DFT results

compound, space group, system, functional, result
ScIr2In, P4/mmm, "neutral Ir vacancy, 32-atom cell", HISS, density of states within about 0.4 eV of the Fermi level 0.205 states/eV per atom
lanthanum gallium germanide LaGa2Ge2, "P-3m1, no. 164", -, PBEsol, formation energy -0.46 eV per atom
BaSrTiMnSe6, "P3m1, no. 156", -, LAK, density of states within about 0.4 eV of the Fermi level 0.264 states/eV per atom; spin polarisation near the Fermi level 45.65 %; largest spin moment on one atom 3.440 μB
Ba4SbS2, "P21/m, no. 11", "neutral antimony-on-sulfur antisite, supercell size: 28 atoms, reference: pure elements", PBEsol, formation energy 2.01 eV
MgZn5S4Se2, "P3m1, no. 156", "substitutional chlorine impurity at the selenium site (next to 3 Mg and 1 Zn), sublattice concentration 1/6", PBEsol, substitution energy 0.68 eV
Ba2GeO2S2, "P21/m, no. 11", "(010) facet, 12.2-Å-thick slab", PBEsol, electron affinity 2.74 eV
Ga2Al3As5, Cm, "(010) surface, 6.0 Å film", HSE06, computed smallest direct gap 1.317 eV
K2RuCl4Br2, I4/mmm, "(100) surface, 10.4 Å film", r2SCAN+D3(BJ)-ATM, net magnetic moment 0.22 μB per atom